First-principles data

Ni$_{5}$O$_{8}$ [R-3m] / r2SCAN+U / effective hole mass parallel to the ab plane: 1.8 m_0 / effective mass of holes in the c direction: 2.9 m_0
CaZnOSe [P6$_{3}$mc] / r²SCAN / bulk modulus B: 69 GPa
Tl$_{2}$HfI$_{5}$Cl [I4mm] / r2SCAN+rVV10 / density-of-states mass of conduction electrons: 1.3 m_0 / N$_{C}$ (300 K): 3.7e+19 cm⁻³ / energy separation between the two lowest conduction bands: 0.26 eV / hole effective mass: 0.75 m_0 / density of states effective mass of holes: 2.3 m_0 / valence-band effective DOS at 300 K: 8.6e+19 cm⁻³
C$_{15}$H$_{14}$InNOS [P-1] / r2SCAN+rVV10 / cell volume per atom: 10.1 Å3/atom
CeCs3Pb2Se6 [C2/m] / r2SCAN+rVV10 / 4f-projected electron count per Ce site in the occupied bands: 1.0 / Ce 4f-band center vs. E$_{F}$ (occupied states): -0.75 eV / 4p-projected electron count per Se site in the occupied bands: 4.7 / Se 4p-band center vs. E$_{F}$ (occupied states): -1.46 eV
LiPbMnCl$_{6}$ [P-31c] / r2SCAN+U / g(E$_{F}$): 0.38 per eV per atom
AlMn2YSr2O7 [Ima2] / r2SCAN+U / largest local spin moment inside an integration sphere: 4.00 μ_B / stabilization energy of the best altermagnetic state over the best competing magnetic state: -0.4 meV per magnetic atom
LuNiGe$_{2}$ [Cmcm] / r²SCAN / G-modulus: 35.4 GPa / Young's modulus: 96.1 GPa / Poisson's ratio: 0.36 / D$_{calc}$: 9.30 g/cm^3 / bulk modulus: 112 GPa / elastic anisotropy (universal index): 1.4
Ti$_{4}$ZnAl$_{3}$ [P4/mmm] / r²SCAN / net spin moment: 0.00 μB/atom
Sc$_{3}$InAl [Cmcm] / r²SCAN / net spin moment: 0.03 μB/atom
Rb$_{3}$Sr$_{2}$PtO$_{6}$ [C2/m] / r²SCAN / energy above hull (E$_{hull}$): 62 meV per atom / atomization energy per atom: 4.11 eV atom⁻¹ / D$_{calc}$: 5.80 g/cm^3 / DFT+SOC formation energy: -1.752 eV atom⁻¹
Ba$_{3}$Mg$_{4}$Sn$_{4}$ [Immm] / r²SCAN / L*: 80 / redness (a*): -2 / CIELAB b* (+ yellow, − blue): -3 / colour coordinate C* (CIELAB): 4
MgRhGe [I4/mmm] / r²SCAN / formation enthalpy: -0.57 eV atom⁻¹
Y7O6F9 [C2] / r2SCAN shifted to the HSE06 gap / index of refraction for c-polarized light (589 nm): 1.72 / n$_{b}$(589 nm): 1.76 / refractive index for 589 nm light polarised parallel to the a-axis: 1.76
BaLaInS4 [P21/m] / r2SCAN+rVV10 / energy above hull (E$_{hull}$): 88 meV per atom / atomization energy per atom: 4.92 eV atom⁻¹ / D$_{calc}$: 4.49 g/cm^3
CaMgPtGa [C2/m] / r²SCAN / g(E$_{F}$): 0.48 per eV per atom
CaPaTaS$_{6}$ [P-31c] / r2SCAN+rVV10 shifted to the HSE06 gap / long-wavelength index of refraction: 2.75 / ε$_{∞}$: 7.55 / n at 589 nm: 3.26 / zero-frequency electronic birefringence Δn(0): 0.193 / birefringence at 589 nm: 0.241 / direct optical absorption onset E$_{onset}$ at 1 μm⁻¹: 2.38 eV
AgCoNNi2 [P4/mmm] / r²SCAN / 2p-projected electron count per N site in the occupied bands: 4.3 / N 2p-band center vs. E$_{F}$ (occupied states): -6.50 eV
ZnMnTeO6 [P-31c] / r2SCAN+U shifted to the HSE06 gap / long-wavelength index of refraction: 2.17 / ε$_{∞}$: 4.71 / n at 589 nm: 2.25 / zero-frequency electronic birefringence Δn(0): 0.172 / birefringence at 589 nm: 0.195 / V-number: 20
DyNiSn [Pnma] / r²SCAN / g(E$_{F}$): 0.53 per eV per atom
CsLiMnS2 [I-4m2] / r²SCAN / minimum lithium–sulfur bond distance d$_{min}$: 2.43 angstrom / minimum manganese–sulfur bond distance d$_{min}$: 2.43 angstrom / minimum cesium–sulfur bond distance d$_{min}$: 3.68 angstrom
SrMgPd2Si2 [P-3m1] / r²SCAN / Mg NQCC (absolute value): 5.60 MHz / highest nuclear quadrupole resonance frequency of magnesium: 1.68 MHz / principal EFG component V$_{zz}$ at the Pd site: 3.64 ×10²¹ V/m² / quadrupole asymmetry parameter for palladium: 0.00 / Pd NQCC (absolute value): 58.0 MHz / highest nuclear quadrupole resonance frequency of palladium: 17.4 MHz
Ba$_{7}$Ga$_{10}$ [R-3m] / r²SCAN / shortest Ga–Ga distance: 2.66 angstrom / minimum barium–gallium bond distance d$_{min}$: 3.46 angstrom
Nb$_{2}$V$_{2}$CoNi [Amm2] / r²SCAN / elastic stiffness constant C$_{11}$: 321 GPa / elastic stiffness constant C$_{12}$: 145 GPa / elastic stiffness constant C$_{13}$: 156 GPa / elastic stiffness constant C$_{22}$: 302 GPa / elastic stiffness constant C$_{23}$: 134 GPa / elastic stiffness constant C$_{33}$: 274 GPa
ScTiPd$_{2}$ [Fm-3m] / r²SCAN / minimum scandium–palladium bond distance d$_{min}$: 2.79 angstrom / minimum titanium–palladium bond distance d$_{min}$: 2.79 angstrom
Ag$_{2}$CuAl [P4mm] / r²SCAN / minimum copper–aluminum bond distance d$_{min}$: 2.50 angstrom / minimum silver–copper bond distance d$_{min}$: 2.70 angstrom / minimum silver–aluminum bond distance d$_{min}$: 2.75 angstrom
La2Co4AlGe3 [P-4m2] / r²SCAN / minimum cobalt–germanium bond distance d$_{min}$: 2.43 angstrom / minimum cobalt–aluminum bond distance d$_{min}$: 2.45 angstrom / minimum lanthanum–cobalt bond distance d$_{min}$: 3.16 angstrom
Li$_{3}$NiCo$_{2}$O$_{6}$ [C2/m] / HSE / calculated minimum vertical gap between the valence and conduction bands: 1.87 eV
Ag$_{3}$Bi$_{3}$SnSe$_{8}$ [R-3m] / r2SCAN+rVV10 / silver 4d density of states at the Fermi energy per eV per silver atom: 0.009 / bismuth 6s density of states at the Fermi energy per eV per bismuth atom: 0.004 / bismuth 6p density of states at the Fermi energy per eV per bismuth atom: 0.001 / tin 5s density of states at the Fermi energy per eV per tin atom: 0.023 / tin 5p density of states at the Fermi energy per eV per tin atom: 0.001 / selenium 4p density of states at the Fermi energy per eV per selenium atom: 0.019
Rb2SiBr6 [Fm-3m] / HSE / calculated band gap E$_{g}$: 2.51 eV
AgAu$_{4}$Ga [Imma] / r²SCAN / average Bader volume of Ag: 16.0 Å3 / average Bader volume of Au: 19.1 Å3 / average Bader volume of Ga: 12.7 Å3
Ni2Rh2AsP [P4mm] / r²SCAN / elastic stiffness constant C$_{11}$: 289 GPa / elastic stiffness constant C$_{12}$: 169 GPa / elastic stiffness constant C$_{13}$: 171 GPa / elastic stiffness constant C$_{33}$: 400 GPa / elastic stiffness constant C$_{44}$: 78.9 GPa / elastic stiffness constant C$_{66}$: 94.1 GPa